Simulation summary

According to PET-OMAD-S (machine-learned potential), W3Mo5 (Pmm2) has a shear modulus (Hill average) of 103.3 GPa, a Young's modulus (Hill average) of 275.2 GPa and a Poisson's ratio (Hill average) of 0.332.